Calculated properties

Crystal	Symmetry	System	Theory	Result
ordered Sc2In0.5Al0.5	P-6m2	(11-20) face, 4.9 Å film	DFT (r2SCAN)	density of states within about 0.2 eV of the Fermi level 1.748 states/eV per atom
Y-Co-Al compound Y2CoAl	P4/mmm	-	r²SCAN-L	density of states within about 0.2 eV of the Fermi level 0.503 states/eV per atom; mean Fermi velocity 3.942 10⁵ m/s; spin polarisation near the Fermi level 4.97 %; largest spin moment on one atom 1.395 μB